DFT results

Compound; Case; Method; Remark; Mean length of the stretching bonds [Å]; Cartesian force constant between the bond's two atoms (along the bond) [eV/Å²]; Share of the named motion in the band [%]
amorphous SiO2 with 4.1 OH per nm²; "band of the Si-O stretch of OH bonded to Si (the 2nd highest in wavenumber of 3 such; one mode per cell) at the reacting site after the step O-SiHCl2* + H2O → O-SiHCl(OH)* + HCl (earlier: SiHCl3 binds at O-H and loses Cl as HCl), 1.5 nm² cell"; r2SCAN+rVV10; "one small patch, and a learned potential made the glass; the product may have lower forms"; 1.611; 29.3; 63